formula & space group & functional & bulk modulus [GPa] \\
\hline
MgTiIrRh & F-43m & HSE06 & 204 \\
Hf1 Ir9 Ti2 & P$\bar{3}$m1 & PBEsol & 322 \\
Bi1 Mg2 O6 Y1 & R3 & PET-OMat-S (machine-learned potential) & 123 \\
HgGa2SnAs4 & I-42m & PET-MAD-S 1.6 (machine-learned potential) & 59 \\
Zn2AsBr & I-42d & PBEsol & 43 \\
Au2 Cu1 Fr1 Se2 & C2/m & PBEsol & 15 \\
Be1 S1 Te1 Zn1 & Pm & SevenNet-l3i5+D3(BJ) (machine-learned potential) & 62 \\
Nb4MoWC2N4 & Cm & PET-MAD-S 1.6 (machine-learned potential) & 264 \\
As6 In7 N1 & R3 & PET-OMat-S (machine-learned potential) & 53 \\
Ag2 Cd1 Ge1 Te4 & I$\bar{4}$2m & PBEsol & 47 \\
Ge2 Pd1 Pt1 Zr2 & P$\bar{6}$m2 & PET-OMAD-S (machine-learned potential) & 144 \\
As1 Ba1 Ir1 O6 & P312 & LDA & 116 \\